We ran r2SCAN+rVV10 on SiH3(NiPr2) adsorbate on a clean bixbyite Y2O3(111) slab (molecular adsorbate, areal density 0.52 nm⁻²) and found that its shortest N-Y bond length between adsorbate and surface is 2.77 angstrom, its shortest H-Y bond length between adsorbate and surface is 2.28 angstrom, its shortest Si-O bond length between adsorbate and surface is 1.70 angstrom, its largest Δd(Si-H) on adsorption is 0.191 angstrom, its largest Δd(Si-N) on adsorption is 0.103 angstrom and its largest Δd(C-N) on adsorption is 0.024 angstrom.